DFT results

Calculations on MnAl (space group No. 123) with rVV10 (remark: without LO-TO splitting) yield a top zone-centre optical mode of 346 cm-1.

Calculations on LiBa2SbO (space group No. 123) with GGA-PBEsol (remark: without LO-TO splitting) yield a top zone-centre optical mode of 253 cm-1.

Calculations on Ca2Ag2SeTeF2 (space group P4mm) (on the lattice of Sr2Ag2SeTeF2) with GGA-PBEsol yield a lowest zone-centre optic mode frequency (negative when imaginary) of 38.92 cm-1.

Calculations on TiPt2In (space group No. 225) with GGA-PBEsol yield a volume per atom of 16.4 Å^3/atom.

Calculations on Zr6GaZn (space group No. 187) with GGA-PBEsol yield a lowest zone-centre optic mode frequency (negative when imaginary) of 72.79 cm-1.

Calculations on Cu2ZnSnS2TeSe (space group Cm) with DFT-LDA yield a DOS near EF (about ±0.4 eV) of 0.134 states/eV per atom and a largest normal-mode wavenumber at the simulation cell's Brillouin-zone center of 305.8 cm-1.

Calculations on Pd2InGa (space group No. 123) with GGA-PBEsol yield a C13 of 122.9 GPa, a C33 of 180.0 GPa, a C44 of 47.86 GPa, a Poisson's ratio from the Hill-averaged bulk and shear moduli of 0.381, a longitudinal sound velocity vl (polycrystalline) of 4.289 km/s and a transverse sound velocity vt of the polycrystalline aggregate of 1.881 km/s.

With optPBE-vdW, we obtain for TiV3C2P2 (space group P3m1) a DOS near EF (about ±0.2 eV) of 0.391 states/eV per atom.